{"compound": "Nb6PtW", "space_group": "I4/mmm, no. 139", "method": "r²SCAN", "field gradient Vzz (W) [×10²¹ V/m²]": -39.9, "field gradient's asymmetry (W)": 0.00}
{"compound": "Tl2Ga2Te3", "space_group": "C2/m", "method": "r2SCAN+rVV10", "field gradient Vzz (Ga) [×10²¹ V/m²]": -7.00, "field gradient's asymmetry (Ga)": 0.08, "quadrupole coupling size (Ga) [MHz]": 28.9, "highest NQR line (Ga) [MHz]": 14.5}
{"compound": "C9H8ClN9O6", "space_group": "P-1", "method": "r2SCAN+rVV10", "field gradient Vzz (Cl) [×10²¹ V/m²]": -2.90, "field gradient's asymmetry (Cl)": 0.96, "quadrupole coupling size (Cl) [MHz]": 5.72, "highest NQR line (Cl) [MHz]": 3.27}
{"compound": "Ho5Ni2In4", "space_group": "Pbam", "method": "r²SCAN", "field gradient Vzz (Ni) [×10²¹ V/m²]": 5.56, "field gradient's asymmetry (Ni)": 0.38, "quadrupole coupling size (Ni) [MHz]": 21.8, "highest NQR line (Ni) [MHz]": 11.1}
{"compound": "CuGa4Rh3", "space_group": "I4/mmm, no. 139", "method": "r²SCAN", "field gradient Vzz (Cu) [×10²¹ V/m²]": 4.12, "field gradient's asymmetry (Cu)": 0.00, "quadrupole coupling size (Cu) [MHz]": 21.9, "highest NQR line (Cu) [MHz]": 11.0, "field gradient Vzz (Ga) [×10²¹ V/m²]": 5.85, "field gradient's asymmetry (Ga)": 0.16}
{"compound": "Bi3InPt4Sr2", "space_group": "P-4m2, no. 115", "method": "r2SCAN+rVV10", "field gradient Vzz (Sr) [×10²¹ V/m²]": -0.66, "field gradient's asymmetry (Sr)": 0.77, "quadrupole coupling size (Sr) [MHz]": 4.88, "highest NQR line (Sr) [MHz]": 0.772, "field gradient Vzz (In) [×10²¹ V/m²]": -3.97, "field gradient's asymmetry (In)": 0.00}
{"compound": "Bi4InSr2", "space_group": "I4/mmm, no. 139", "method": "r2SCAN+rVV10", "field gradient Vzz (Sr) [×10²¹ V/m²]": 2.07, "field gradient's asymmetry (Sr)": 0.71, "quadrupole coupling size (Sr) [MHz]": 15.3, "highest NQR line (Sr) [MHz]": 2.44, "field gradient Vzz (In) [×10²¹ V/m²]": 5.16, "field gradient's asymmetry (In)": 0.00}
{"compound": "Fe2La2Ni15", "space_group": "R-3m, no. 166", "method": "r²SCAN", "field gradient Vzz (La) [×10²¹ V/m²]": 8.01, "field gradient's asymmetry (La)": 0.00, "quadrupole coupling size (La) [MHz]": 39.9, "highest NQR line (La) [MHz]": 8.55, "field gradient Vzz (Fe) [×10²¹ V/m²]": -0.49, "field gradient's asymmetry (Fe)": 0.00}
{"compound": "MgCo3Ru3P4", "space_group": "P-6m2", "method": "r²SCAN", "field gradient Vzz (Mg) [×10²¹ V/m²]": 0.54, "field gradient's asymmetry (Mg)": 0.00, "quadrupole coupling size (Mg) [MHz]": 2.62, "highest NQR line (Mg) [MHz]": 0.785, "field gradient Vzz (Co) [×10²¹ V/m²]": -3.40, "field gradient's asymmetry (Co)": 0.63}
{"compound": "YMgGe", "space_group": "Pnma", "method": "r²SCAN", "field gradient Vzz (Y) [×10²¹ V/m²]": -1.99, "field gradient's asymmetry (Y)": 0.85, "field gradient Vzz (Mg) [×10²¹ V/m²]": 0.38, "field gradient's asymmetry (Mg)": 0.82, "quadrupole coupling size (Mg) [MHz]": 1.81, "highest NQR line (Mg) [MHz]": 0.494}
{"compound": "La3Cu2Zn9", "space_group": "Immm", "method": "r²SCAN", "field gradient Vzz (Cu) [×10²¹ V/m²]": 2.30, "field gradient's asymmetry (Cu)": 0.75, "quadrupole coupling size (Cu) [MHz]": 12.2, "highest NQR line (Cu) [MHz]": 6.67}
{"compound": "F4OSeTl2", "space_group": "Cmcm, no. 63", "method": "r2SCAN+rVV10", "field gradient Vzz (Se) [×10²¹ V/m²]": -50.2, "field gradient's asymmetry (Se)": 0.00, "field gradient Vzz (O) [×10²¹ V/m²]": 14.8, "field gradient's asymmetry (O)": 0.01, "quadrupole coupling size (O) [MHz]": 9.19, "highest NQR line (O) [MHz]": 2.76}
{"compound": "H13Mg4NaOs2", "space_group": "P6_3/mmc, no. 194", "method": "r²SCAN", "field gradient Vzz (Na) [×10²¹ V/m²]": -2.67, "field gradient's asymmetry (Na)": 0.00, "quadrupole coupling size (Na) [MHz]": 6.72, "highest NQR line (Na) [MHz]": 3.36}
{"compound": "Ca6NPb2", "space_group": "Fm-3m, no. 225", "method": "r²SCAN", "field gradient Vzz (Ca) [×10²¹ V/m²]": -2.75, "field gradient's asymmetry (Ca)": 0.00, "quadrupole coupling size (Ca) [MHz]": 2.72, "highest NQR line (Ca) [MHz]": 0.582, "field gradient Vzz (Pb) [×10²¹ V/m²]": 0.00, "field gradient Vzz (N) [×10²¹ V/m²]": 0.00}
{"compound": "Ag5MnCl12", "space_group": "C2/m", "method": "r2SCAN+rVV10", "field gradient Vzz (Mn) [×10²¹ V/m²]": -0.38, "field gradient's asymmetry (Mn)": 0.33, "quadrupole coupling size (Mn) [MHz]": 3.04, "highest NQR line (Mn) [MHz]": 0.895}
{"compound": "C28H22Ag2Cl2O8", "space_group": "P-1, no. 2", "method": "r2SCAN+rVV10", "field gradient Vzz (Ag) [×10²¹ V/m²]": 7.20, "field gradient's asymmetry (Ag)": 0.62, "field gradient Vzz (Cl) [×10²¹ V/m²]": 1.45, "field gradient's asymmetry (Cl)": 0.37, "quadrupole coupling size (Cl) [MHz]": 2.86, "highest NQR line (Cl) [MHz]": 1.46}
{"compound": "ordered Hg0.5Cd0.5Te", "space_group": "Pmn2_1, no. 31", "method": "r2SCAN+rVV10", "field gradient Vzz (Cd) [×10²¹ V/m²]": 0.25, "field gradient's asymmetry (Cd)": 0.72}
{"compound": "S6SnTe2", "space_group": "C2/m, no. 12", "method": "r2SCAN+rVV10", "field gradient Vzz (Sn) [×10²¹ V/m²]": -8.19, "field gradient's asymmetry (Sn)": 0.25, "field gradient Vzz (Te) [×10²¹ V/m²]": 2.96, "field gradient's asymmetry (Te)": 0.90}
{"compound": "Fe14RuIr", "space_group": "Cmmm", "method": "r²SCAN", "field gradient Vzz (Ru) [×10²¹ V/m²]": 3.37, "field gradient's asymmetry (Ru)": 0.30, "quadrupole coupling size (Ru) [MHz]": 37.5, "highest NQR line (Ru) [MHz]": 11.0}
{"compound": "Al2CrIr2NiTi2", "space_group": "P-4m2, no. 115", "method": "r²SCAN", "field gradient Vzz (Al) [×10²¹ V/m²]": -0.58, "field gradient's asymmetry (Al)": 0.79, "quadrupole coupling size (Al) [MHz]": 2.06, "highest NQR line (Al) [MHz]": 0.564}
{"compound": "CuPdSe3", "space_group": "P2_1/m, no. 11", "method": "r²SCAN", "field gradient Vzz (Cu) [×10²¹ V/m²]": -1.74, "field gradient's asymmetry (Cu)": 0.68, "quadrupole coupling size (Cu) [MHz]": 9.23, "highest NQR line (Cu) [MHz]": 4.96}
{"compound": "Pt9Sc2Zn", "space_group": "P4/mmm, no. 123", "method": "r²SCAN", "field gradient Vzz (Sc) [×10²¹ V/m²]": -0.10, "field gradient's asymmetry (Sc)": 0.00, "quadrupole coupling size (Sc) [MHz]": 0.537, "highest NQR line (Sc) [MHz]": 0.115, "field gradient Vzz (Zn) [×10²¹ V/m²]": 0.26, "field gradient's asymmetry (Zn)": 0.00}
{"compound": "Au3SbTe", "space_group": "R3m, no. 160", "method": "r2SCAN+rVV10", "field gradient Vzz (Sb) [×10²¹ V/m²]": 46.6, "field gradient's asymmetry (Sb)": 0.00, "quadrupole coupling size (Sb) [MHz]": 612, "highest NQR line (Sb) [MHz]": 184, "field gradient Vzz (Te) [×10²¹ V/m²]": 24.5, "field gradient's asymmetry (Te)": 0.00}
{"compound": "HO5PV", "space_group": "P-1, no. 2", "method": "r2SCAN+U", "field gradient Vzz (H) [×10²¹ V/m²]": 3.63, "field gradient's asymmetry (H)": 0.11, "quadrupole coupling size (H) [MHz]": 0.251, "highest NQR line (H) [MHz]": 0.195, "field gradient Vzz (P) [×10²¹ V/m²]": -0.95, "field gradient's asymmetry (P)": 0.61}
{"compound": "ScMg2Pd5", "space_group": "I4/mmm", "method": "r²SCAN", "field gradient Vzz (Sc) [×10²¹ V/m²]": -0.91, "field gradient's asymmetry (Sc)": 0.00, "quadrupole coupling size (Sc) [MHz]": 4.86, "highest NQR line (Sc) [MHz]": 1.04, "field gradient Vzz (Mg) [×10²¹ V/m²]": -0.48, "field gradient's asymmetry (Mg)": 0.00}
{"compound": "Cl8In2KTl", "space_group": "I-4, no. 82", "method": "r2SCAN+rVV10", "field gradient Vzz (K) [×10²¹ V/m²]": 0.028, "field gradient's asymmetry (K)": 0.00, "quadrupole coupling size (K) [MHz]": 0.041, "highest NQR line (K) [MHz]": 0.020, "field gradient Vzz (Tl) [×10²¹ V/m²]": -0.131, "field gradient's asymmetry (Tl)": 0.00}
{"compound": "Na6IF12", "space_group": "R-3", "method": "r²SCAN", "field gradient Vzz (Na) [×10²¹ V/m²]": -1.54, "field gradient's asymmetry (Na)": 0.51, "quadrupole coupling size (Na) [MHz]": 3.88, "highest NQR line (Na) [MHz]": 2.02, "field gradient Vzz (I) [×10²¹ V/m²]": -0.14, "field gradient's asymmetry (I)": 0.00}
{"compound": "calcite-type AlBO3", "method": "r²SCAN", "field gradient Vzz (Al) [×10²¹ V/m²]": -0.60, "field gradient's asymmetry (Al)": 0.00, "quadrupole coupling size (Al) [MHz]": 2.14, "highest NQR line (Al) [MHz]": 0.641, "field gradient Vzz (B) [×10²¹ V/m²]": 2.96, "field gradient's asymmetry (B)": 0.00}
{"compound": "FrPb2F5", "space_group": "I4/mmm", "method": "r2SCAN+rVV10", "field gradient Vzz (Fr) [×10²¹ V/m²]": 3.38, "field gradient's asymmetry (Fr)": 0.00, "field gradient Vzz (Pb) [×10²¹ V/m²]": 2.00, "field gradient's asymmetry (Pb)": 0.00}
{"compound": "As2CaSn2Sr", "space_group": "P4mm, no. 99", "method": "r2SCAN+rVV10", "field gradient Vzz (Sr) [×10²¹ V/m²]": 8.77, "field gradient's asymmetry (Sr)": 0.00, "quadrupole coupling size (Sr) [MHz]": 64.7, "highest NQR line (Sr) [MHz]": 10.8, "field gradient Vzz (Ca) [×10²¹ V/m²]": 3.11, "field gradient's asymmetry (Ca)": 0.00}
{"compound": "AsHRb2Zn", "space_group": "P2_1/m, no. 11", "method": "r2SCAN+rVV10", "field gradient Vzz (Zn) [×10²¹ V/m²]": 15.1, "field gradient's asymmetry (Zn)": 0.20, "quadrupole coupling size (Zn) [MHz]": 44.5, "highest NQR line (Zn) [MHz]": 13.2, "field gradient Vzz (As) [×10²¹ V/m²]": 6.28, "field gradient's asymmetry (As)": 0.35}
{"compound": "RuTaV", "space_group": "P4/nmm, no. 129", "method": "r²SCAN", "field gradient Vzz (Ta) [×10²¹ V/m²]": 8.99, "field gradient's asymmetry (Ta)": 0.00, "quadrupole coupling size (Ta) [MHz]": 689, "highest NQR line (Ta) [MHz]": 148, "field gradient Vzz (V) [×10²¹ V/m²]": 0.13, "field gradient's asymmetry (V)": 0.00}